DFT results

We ran rev-vdW-DF2 on the band of the bend of OH bonded to two Al (the highest in wavenumber of 6 such; one mode per cell) on amorphous Al2O3 with 7.2 OH per nm² (1.1 nm² cell) (remark: not checked against measurements; one small patch, and a learned potential made the glass) and found that its absolute IR intensity A per cell (E-field perpendicular to the surface) is 33 km/mol. When the reaction Hf(OtBu)4 → Hf(OtBu)3* + OtBu* (Hf(OtBu)4 = tetrakis(tert-butoxo)hafnium) at a full inhibitor layer of butylphosphonic acid (bound by BuPO3H2 → PC4H10O3* + ½ H2; 5.4 per nm²), less one molecule per cell, on clean W(110) (1.48 nm² surface unit cell) is calculated with optB88-vdW//r2SCAN+rVV10 (remark: not checked against measurements; a surface atom is drawn up, over an unknown barrier; from a constrained structure, not a true saddle; the inhibitors move aside, over an unknown barrier; the reference layer relaxed to a lower form), the ΔE‡ relative to the separated reactants is 9.37 eV, the E$_{a}$ from the adsorbed state is 10.51 eV and the inhibitor-induced shift in transition-state energy (inhibited minus uninhibited surface, each at its best site) is 11.79 eV. We ran transition-state theory with Eckart tunneling on CCSD(T)//ωB97X-D3(BJ) on the gas-phase insertion SnCl4 + SiCl2 → Sn(SiCl3)Cl3 (remark: the same calculation in ωB97M-V missed its lab check on rates; overstated, as the saddle lies below the reactants; may be far slower at low pressure; its basis overbinds saddles with such heavy atoms, so the barrier is probably too low) and found that its log10 of the high-pressure-limit rate constant (cm³ molecule⁻¹ s⁻¹) at 100 °C is -15.0, its log10 of the high-pressure-limit rate constant (cm³ molecule⁻¹ s⁻¹) at 200 °C is -15.0, its log10 of the high-pressure-limit rate constant (cm³ molecule⁻¹ s⁻¹) at 300 °C is -14.9 and its log10 of the high-pressure-limit rate constant (cm³ molecule⁻¹ s⁻¹) at 400 °C is -14.8. When the second intermediate in the aqueous cleavage of the Al-O bond of Al(OH)2(H2O)-OSi(OH)3 (a cluster model of a silicate of Al) by HF2⁻ with NH4⁺ (3 further explicit waters, etchant at 1 mol/L, its parts already together, a path on which the metal first binds the new group; at this point: with the bond whole and a new group other than water on the metal) is calculated with ωB97M-V/SMD//B3LYP-D4, the Wiberg index of the scissile Al–O bond to the leaving group is 0.59, the IAO charge on the central Al atom is 1.61 e and the IAO-derived partial atomic charge on the O being displaced is -1.07 e.